ordered Ta0.75Nb0.25NiPt in Pmm2 by r2SCAN (remark: doubtful: it includes the strain energy of another functional's geometry) => mixing energy relative to NbNiPt and TaNiPt in the Pmmn structure 2.498 meV atom⁻¹